crystal & symmetry & system & method & distance from H to its nearest atom (in the bulk, charge +1) [Å] & Löwdin charge of H (in the bulk, charge +1) [e] \\
\hline
elemental silicon & Fd$\bar{3}$m & perfect 60° dislocation with an interstitial H at its core,, Burgers vector 1/2⟨110⟩, line along ⟨110⟩, glide plane (111), core structure: glide set, with a 5/7 ring and its core atoms paired along the line, one defect per 15.4 Å of line & r2SCAN & 1.59 & -0.11 \\